K2AgIrCl6 in P-3m1 / GGA-PBEsol / E_f: -1.1 eV atom⁻¹